DFT results

Formula & Space group & Theory & Result \\
\hline
tantalum oxide dichloride & P2/m, #10 & r2SCAN+rVV10 & density ρ 5.11 g/cm3; energy relative to competing phases 15 meV per atom; E_coh 5.60 eV/atom \\
TiAlB4 & P6/mmm, #191 & DFT-r2SCAN & density ρ 3.84 g/cm3; E_coh 6.03 eV/atom; Fermi-level density of states 0.279 per eV per atom \\
CsZr2Ga2Te2 & I4/mmm & r2SCAN+rVV10 & density ρ 6.48 g/cm3; energy relative to competing phases 132 meV per atom; E_coh 4.26 eV/atom; Fermi-level density of states 0.37 per eV per atom \\
Ti2Cd2N & P-3m1, #164 & DFT-r2SCAN & density ρ 7.18 g/cm3; energy relative to competing phases -23 meV per atom; E_coh 4.17 eV/atom; Fermi-level density of states 0.44 per eV per atom \\